First-principles data

Compound & Space group & Functional & Remark & ΔH_mix relative to NbHf3O8 (C222) and NbV3O8 (C222) [meV/atom] \\
\hline
NbHf2VO8 & C222 & MACE-MPA-0 (machine-learned potential) & doubtful: the cell and its end members may not have kept one structure & -49.31 \\